With r2SCAN on PBEsol geometries, we obtain for randomly placed Cu atoms on Al sites in CuAl in C2/m (6.0 per 100 lattice sites, or 12% of the Al sites) an approximate percentage of the projected density of states at EF on Al atoms of 21 % and an approximate percentage of the projected density of states at EF on Cu atoms of 79 %.

With r2SCAN on PBEsol geometries, we obtain for Si randomly substituted for Rh in rhodium silicide in Pnma, #62 (12.0 per 100 lattice sites, or 24% of the Rh sites) (remark: a cell changed shape, which a film might not allow) an approximate percentage of the projected density of states at EF on Si atoms of 27 % and an approximate percentage of the projected density of states at EF on Rh atoms of 73 %.

Calculations on randomly located boron interstitial defects (B_i) in rhodium metal in Fm-3m, #225 (12.0 per 100 lattice sites) with r2SCAN on PBEsol geometries yield an approximate percentage of the projected density of states at EF on Rh atoms of 100 % and an approximate percentage of the projected density of states at EF on B atoms of 0.0 %.

Calculations on randomly placed interstitial H atoms in TiSi2 in Fddd (11.9 per 100 lattice sites) with r2SCAN on PBEsol geometries yield an approximate percentage of the projected density of states at EF on Ti atoms of 82 %, an approximate percentage of the projected density of states at EF on Si atoms of 18 % and an approximate percentage of the projected density of states at EF on H atoms of 0.0 %.

Calculations on Sc randomly substituted for Al in scandium trialuminide in Pm-3m, #221 (2.9 per 100 lattice sites, or 4% of the Al sites) with r2SCAN on PBEsol geometries yield an approximate percentage of the projected density of states at EF on Sc atoms of 77 % and an approximate percentage of the projected density of states at EF on Al atoms of 23 %.

Calculations on amorphous Rh65N35 (a-Rh65N35) (melt-quenched) with r2SCAN on PBEsol geometries (remark: some light atoms bonded to each other; partly a metal with trapped N2 molecules; not fully relaxed; a learned potential made the glass) yield an approximate fractional Rh character of the projected DOS at εF of 94 % and an approximate fractional N character of the projected DOS at εF of 6 %.

Calculations on W randomly substituted for Ta in tantalum monocarbide in Fm-3m, #225 (12.0 per 100 lattice sites, or 24% of the Ta sites) with r2SCAN on PBEsol geometries yield an approximate percentage of the projected density of states at EF on Ta atoms of 57 %, an approximate percentage of the projected density of states at EF on C atoms of 15 % and an approximate percentage of the projected density of states at EF on W atoms of 29 %.

With r2SCAN on PBEsol geometries, we obtain for Si randomly substituted for Cr in trichromium silicide in Pm-3n, #223 (6.2 per 100 lattice sites, or 8% of the Cr sites) an approximate percentage of the projected density of states at EF on Cr atoms of 99 % and an approximate percentage of the projected density of states at EF on Si atoms of 1 %.

With r2SCAN on PBEsol geometries, we obtain for randomly placed Al vacancies in PtAl in P213 (6.2 per 100 lattice sites, or 12% of the Al sites) an approximate percentage of the projected density of states at EF on Al atoms of 11 % and an approximate percentage of the projected density of states at EF on Pt atoms of 89 %.

Calculations on randomly placed H atoms on N sites in W2N in I41/amd (12.0 per 100 lattice sites, or 36% of the N sites) with r2SCAN on PBEsol geometries yield an approximate percentage of the projected density of states at EF on W atoms of 97 %, an approximate percentage of the projected density of states at EF on N atoms of 3 % and an approximate percentage of the projected density of states at EF on H atoms of 0.0 %.

With r2SCAN on PBEsol geometries, we obtain for Si randomly substituted for Al in aluminum in Fm-3m, #225 (5.8 per 100 lattice sites) an approximate percentage of the projected density of states at EF on Al atoms of 91 % and an approximate percentage of the projected density of states at EF on Si atoms of 9 %.

With r2SCAN on PBEsol geometries, we obtain for amorphous W36Si54N10 (a-W36Si54N10) (melt-quenched) (remark: a learned potential made the glass) an approximate fractional W character of the projected DOS at εF of 84 %, an approximate fractional Si character of the projected DOS at εF of 14 % and an approximate fractional N character of the projected DOS at εF of 3 %.

Calculations on Ti randomly substituted for Hf in hafnium mononitride in Fm-3m, #225 (2.9 per 100 lattice sites, or 6% of the Hf sites) with r2SCAN on PBEsol geometries yield an approximate percentage of the projected density of states at EF on Hf atoms of 71 %, an approximate percentage of the projected density of states at EF on N atoms of 16 % and an approximate percentage of the projected density of states at EF on Ti atoms of 13 %.

Calculations on randomly placed Si atoms on Co sites in CoSi in P213 (6.2 per 100 lattice sites, or 12% of the Co sites) with r2SCAN on PBEsol geometries (remark: not fully relaxed) yield an approximate percentage of the projected density of states at EF on Co atoms of 88 % and an approximate percentage of the projected density of states at EF on Si atoms of 12 %.

With r2SCAN on PBEsol geometries, we obtain for Si randomly substituted for Ni in dinickel silicide in Pnma, #62 (12.0 per 100 lattice sites, or 18% of the Ni sites) (remark: many defects may have changed form on relaxing; a cell changed shape, which a film might not allow) an approximate percentage of the projected density of states at EF on Si atoms of 14 % and an approximate percentage of the projected density of states at EF on Ni atoms of 86 %.

Calculations on randomly distributed Rh vacancies in rhodium aluminide in Pm-3m, #221 (6.1 per 100 lattice sites, or 12% of the Rh sites) with r2SCAN on PBEsol geometries yield an approximate percentage of the projected density of states at EF on Rh atoms of 92 % and an approximate percentage of the projected density of states at EF on Al atoms of 8 %.

With r2SCAN on PBEsol geometries, we obtain for randomly located oxygen interstitial defects (O_i) in nickel monoaluminide in Pm-3m, #221 (2.8 per 100 lattice sites) (remark: not fully relaxed) an approximate percentage of the projected density of states at EF on Ni atoms of 90 %, an approximate percentage of the projected density of states at EF on Al atoms of 8 % and an approximate percentage of the projected density of states at EF on O atoms of 1 %.

With r2SCAN on PBEsol geometries, we obtain for P randomly substituted for Ru in ruthenium metal in P63/mmc, #194 (3.1 per 100 lattice sites) an approximate percentage of the projected density of states at EF on Ru atoms of 100 % and an approximate percentage of the projected density of states at EF on P atoms of 0.0 %.

With r2SCAN on PBEsol geometries, we obtain for amorphous Ta2N (a-Ta2N) (melt-quenched) (remark: a learned potential made the glass) an approximate fractional Ta character of the projected DOS at εF of 94 % and an approximate fractional N character of the projected DOS at εF of 6 %.

With r2SCAN on PBEsol geometries, we obtain for randomly placed C atoms on Si sites in CoSi2 in Fm-3m (5.8 per 100 lattice sites, or 9% of the Si sites) (remark: many defects may have changed form on relaxing; not fully relaxed) an approximate percentage of the projected density of states at EF on Co atoms of 80 %, an approximate percentage of the projected density of states at EF on Si atoms of 18 % and an approximate percentage of the projected density of states at EF on C atoms of 3 %.

With r2SCAN on PBEsol geometries, we obtain for Al randomly substituted for Nb in niobium trialuminide in I4/mmm, #139 (D022 structure, 12.0 per 100 lattice sites, or 48% of the Nb sites) (remark: a cell changed shape, which a film might not allow) an approximate percentage of the projected density of states at EF on Al atoms of 39 % and an approximate percentage of the projected density of states at EF on Nb atoms of 61 %.

Calculations on randomly placed C atoms on N sites in TiN in Fm-3m (5.8 per 100 lattice sites, or 12% of the N sites) with r2SCAN on PBEsol geometries yield an approximate percentage of the projected density of states at EF on Ti atoms of 89 %, an approximate percentage of the projected density of states at EF on N atoms of 10 % and an approximate percentage of the projected density of states at EF on C atoms of 1 %.

Calculations on randomly placed O atoms on C sites in TiC in Fm-3m (2.9 per 100 lattice sites, or 6% of the C sites) with r2SCAN on PBEsol geometries yield an approximate percentage of the projected density of states at EF on Ti atoms of 76 %, an approximate percentage of the projected density of states at EF on C atoms of 23 % and an approximate percentage of the projected density of states at EF on O atoms of 1 %.

Calculations on Ti randomly substituted for Al in titanium aluminide in P4/mmm, #123 (5.9 per 100 lattice sites, or 12% of the Al sites) with r2SCAN on PBEsol geometries yield an approximate percentage of the projected density of states at EF on Ti atoms of 98 % and an approximate percentage of the projected density of states at EF on Al atoms of 2 %.